{"compound": "tetragonal GeS4Si", "space_group": "#82", "method": "MS1", "computed band gap [eV]": 3.1}
{"compound": "trigonal Ga2InSe2Te", "space_group": "#156", "method": "HSE06+D3", "lattice constant a [Å]": 3.955, "lattice constant c [Å]": 25.35, "density [g/cm³]": 5.221, "mean distance to the nearest neighbour [Å]": 2.568, "shortest distance from Se to its first shell of neighbours [Å]": 2.518, "longest distance from Se to its first shell of neighbours [Å]": 2.621}
{"compound": "orthorhombic C2Cl2FNS", "space_group": "#19", "system": "+1.2% biaxial strain in the (001) plane", "method": "HSE06+D3", "computed smallest direct gap [eV]": 5.263, "energy relative to the unstrained cell [meV/atom]": -0.117, "mean in-plane stress, positive in tension [GPa]": 0.094}
{"compound": "tetragonal CrMoO6", "space_group": "#123", "system": "at 2.5 GPa", "method": "r²SCAN", "change in volume [%]": -1.101}
{"compound": "tetragonal CdPbSe2", "space_group": "#123", "method": "GGA-PBEsol", "remark": "without LO-TO splitting", "top optical phonon [cm-1]": 136}
{"compound": "orthorhombic AlBN2", "space_group": "#29", "system": "-3% biaxial strain in the (001) plane", "method": "PET-OMAD-S (machine-learned potential)", "energy relative to the unstrained cell [meV/atom]": 27.04, "mean in-plane stress, positive in tension [GPa]": -19.52}
{"compound": "V2Pt3", "space_group": "Cmcm", "method": "PBEsol+SOC", "density of states within about 0.2 eV of the Fermi level [states/eV per atom]": 1.032}
{"compound": "NiRu3Co2", "space_group": "Amm2", "system": "+4.5% biaxial strain in the (100) plane, other dimensions held", "method": "GGA-PBEsol", "density of states within about 0.2 eV of the Fermi level [states/eV per atom]": 1.341, "spin polarisation near the Fermi level [%]": -8.31, "largest spin moment on one atom [μB]": 1.431, "energy relative to the unstrained cell [meV/atom]": 84.97, "mean in-plane stress, positive in tension [GPa]": 22.69}
{"compound": "Fe6Pt5Ni", "space_group": "Immm", "system": "+1% biaxial strain in the (100) plane", "method": "SevenNet-0 (machine-learned potential)", "energy relative to the unstrained cell [meV/atom]": 1.315, "mean in-plane stress, positive in tension [GPa]": 1.561}
{"compound": "orthorhombic Pd3Rh", "space_group": "#59", "method": "DFT-LDA", "remark": "doubtful: it includes the strain energy of another functional's geometry", "energy of formation [eV/atom]": 0.1}
{"compound": "Pt3Pd4", "space_group": "R3", "method": "PET-OMat-S (machine-learned potential)", "bulk modulus [GPa]": 199}
{"compound": "orthorhombic Cu3Pd4Pt", "space_group": "#47", "method": "GGA-PBEsol", "lowest optical phonon at the zone centre (negative if imaginary) [cm⁻¹]": 88.19}
{"compound": "monoclinic Br4Cl2CsLiTe", "space_group": "#5", "system": "at 2 GPa", "method": "TASK", "mean electron mass [m_e]": 1.53}
{"compound": "rhombohedral As3In8Sb5", "space_group": "#160", "method": "r²SCAN", "energy of formation [eV/atom]": -0.3}
{"compound": "cubic xenon", "space_group": "#225", "measured": "Xe (solid, Fm-3m): refractive index 1.443 (at 546.1 nm, solid at the triple point)", "method": "r²SCAN+D3(BJ)", "onset of strong absorption (10 per μm) [eV]": 7.685, "reflectance at 589 nm [%]": 4.691, "refractive index at 589 nm": 1.553, "extinction coefficient at 589 nm": 0.000, "refractive index at 193 nm": 1.803, "extinction coefficient at 193 nm": 0.000}
{"compound": "BaAl2TiO6", "space_group": "R3", "system": "R3 order with 67% unlike pairs", "method": "MACE-MPA-0 (machine-learned potential)", "shear modulus (Hill average) [GPa]": 41.39, "Young's modulus (Hill average) [GPa]": 109.5, "highest zone-centre vibration of the computed cell [cm⁻¹]": 706.3, "energy relative to the R-3 order with 67% unlike pairs [meV/atom]": -0.716, "Poisson's ratio (Hill average)": 0.323, "longitudinal speed of sound in a polycrystal [km/s]": 6.293}
{"compound": "monoclinic AsNb3P3Ta", "space_group": "#8", "system": "at 15 GPa", "method": "DFT-LDA", "density of states within about 0.2 eV of the Fermi level [states/eV per atom]": 0.133}
{"compound": "FeSi-type SbZr", "method": "HSE", "Poisson's ratio (Hill average)": 0.256, "longitudinal speed of sound in a polycrystal [km/s]": 5.109, "transverse speed of sound in a polycrystal [km/s]": 2.928, "elastic Debye temperature [K]": 343.3}
{"compound": "CrCd3", "space_group": "Pm-3m", "method": "DFT-LDA", "remark": "not the ground state", "net moment [μB/atom]": 0.9}
{"compound": "orthorhombic C4NTi5", "space_group": "#71", "method": "r²SCAN", "longest distance from N to its first shell of neighbours [Å]": 2.169}
{"compound": "hexagonal MoNi7", "space_group": "#187", "system": "-0.5% biaxial strain in the (0001) plane", "method": "r²SCAN", "strain normal to the (0001) plane [%]": 0.364}
{"compound": "PdCd", "space_group": "Pm-3m", "system": "on the lattice of PdIn", "method": "r²SCAN", "mean distance to the nearest neighbour [Å]": 2.829, "mean distance from the Cd site to its 8 nearest neighbours [Å]": 2.829}
{"compound": "CsCl-type InRh", "system": "+1% uniaxial strain along [111]", "method": "r²SCAN", "density of states within about 0.2 eV of the Fermi level [states/eV per atom]": 0.586, "mean Fermi velocity [10⁵ m/s]": 3.912, "energy relative to the unstrained cell [meV/atom]": 0.962, "uniaxial stress, positive in tension [GPa]": 1.972}
{"compound": "hexagonal AlNiZn2", "space_group": "#194", "method": "PBEsol+DMFT", "largest lasting moment of a d shell in the paramagnet [μB]": 0.016, "largest instantaneous moment of a d shell [μB]": 0.882, "mass enhancement of the quasiparticles": 1.056}
{"compound": "Pb2H2Cl4", "space_group": "P21/c", "method": "evGW0@r²SCAN", "computed smallest direct gap [eV]": 2.706}
{"compound": "SrCoF6", "space_group": "R-3m", "method": "r²SCAN", "remark": "doubtful", "computed band gap [eV]": 0.7}
{"compound": "tetragonal Ag2CaF8Sr", "space_group": "#97", "method": "GGA-PBEsol", "energy of formation [eV/atom]": -2.5}
{"compound": "Rh4NiCu", "space_group": "P3m1", "system": "-2.4% uniaxial strain along [0001]", "method": "PBEsol+SOC", "net moment [μB/atom]": 0.2}
{"compound": "ZrAu3", "space_group": "Pmmn", "system": "+3% biaxial strain in the (010) plane, other dimensions held", "method": "r²SCAN", "mean distance to the nearest neighbour [Å]": 2.924, "shortest distance from Au to its first shell of neighbours [Å]": 2.918, "longest distance from Au to its first shell of neighbours [Å]": 3.102}
{"compound": "rhombohedral Ag2HfO6W", "space_group": "#146", "method": "DFT-LDA", "remark": "doubtful: it includes the strain energy of another functional's geometry", "energy of formation [eV/atom]": -2.1}
{"compound": "monoclinic C6H14O5", "space_group": "#5", "system": "at 3 GPa", "method": "optB88-vdW", "hole mass (harmonic mean over directions) [m_e]": 2.154}
{"compound": "orthorhombic AsMo2P", "space_group": "#25", "method": "OFR2", "density of states within about 0.4 eV of the Fermi level [states/eV per atom]": 0.445}